DFT results

Compound, Method, Remark, Equilibrium interfacial distance d_0 [Å]
Pt(111) on PbF2(111) (fluorite structure), r2SCAN+rVV10, -, 2.16
ZnO(10−10) (wurtzite structure) with an Al(111) overlayer, r2SCAN+rVV10, -, 2.11
YOF(0001) (rhombohedral oxyfluoride structure) with an Au(111) overlayer, r2SCAN+rVV10, -, 2.73
AlN(10−10) (wurtzite structure) with a Mg(0001) overlayer, r2SCAN+rVV10, -, 2.34
HfO₂(210) (polar orthorhombic hafnia structure) with a Cu₃Au(111) overlayer, r2SCAN+rVV10, -, 1.99
MgO(001) (rock salt structure) with a Ru(0001) overlayer, r2SCAN+rVV10, -, 2.61
TiSi₂(001) (C49 structure) with a Rh(111) overlayer, r2SCAN+rVV10, -, 1.81
Y₂SiO₅(−111) (X2 oxyorthosilicate structure) with a Mo(110) overlayer, r2SCAN+rVV10, -, 1.47
PbWO₄(101) (scheelite structure) with a Rh(001) overlayer, r2SCAN+rVV10, -, 2.10
CuPd(110) on SrF2(111) (fluorite structure), r2SCAN+rVV10, -, 2.31
Pt(111) on Ga2O3(0001) (corundum structure), r2SCAN+rVV10, -, 2.15
CaMoO₄(001) (scheelite structure) with a Sc(0001) overlayer, r2SCAN+rVV10, the interface didn't stay intact, 0.61
TeO₂(101) (paratellurite structure) with a RuAl(110) overlayer, r2SCAN+rVV10, -, 1.63
Ti-terminated PbTiO₃(100) (tetragonal perovskite structure) with a Mo(110) overlayer, r2SCAN+rVV10, -, 1.71
Sr(001) on Li2O(111) (antifluorite structure), r2SCAN+rVV10, -, 2.77
HfO₂(001) (tetragonal zirconia structure) with a RuAl(110) overlayer, r2SCAN+rVV10, -, 1.71
C(0001) (graphite structure) with a TiAl(101) overlayer, r2SCAN+rVV10, -, 2.32
Rh(001) on B2O3(01−11) (trigonal boria structure), r2SCAN+rVV10, -, 2.06
BaF₂(110) (fluorite structure) with a Ni(001) overlayer, r2SCAN+rVV10, -, 2.25
YTaO₄(010) (M′-fergusonite structure) with a Pd(001) overlayer, r2SCAN+rVV10, -, 1.98
Mo(110) on AlN(10−10) (wurtzite structure), r2SCAN+rVV10, -, 2.11
W(110) on Ta2O5(111) (B-type pentoxide structure), r2SCAN+rVV10, -, 1.43
Cr(110) on Al2O3(11−20) (corundum structure), r2SCAN+rVV10, -, 1.70
YTaO₄(010) (M′-fergusonite structure) with a Nb(110) overlayer, r2SCAN+rVV10, -, 1.59
Ta₂O₅(110) (B-type pentoxide structure) with a Pb(001) overlayer, r2SCAN+rVV10, -, 2.38
HfSi(210) (FeB structure) with a Pt(111) overlayer, r2SCAN+rVV10, -, 1.62
LaB₆(111) (calcium hexaboride structure) with a Ni(111) overlayer, r2SCAN+rVV10, -, 1.57
AlN(10−10) (wurtzite structure) with a Ni(111) overlayer, r2SCAN+rVV10, -, 1.95
LaInO₃(001) (orthorhombic perovskite structure) with a Rh(111) overlayer, r2SCAN+rVV10, -, 1.73
AlN(11−20) (wurtzite structure) with a Ta(110) overlayer, r2SCAN+rVV10, -, 2.01
In(101) on In2O3(110) (bixbyite structure), r2SCAN+rVV10, -, 2.19
Au(001) on Sr-ended SrZrO3(101) (orthorhombic perovskite structure), r2SCAN+rVV10, -, 2.60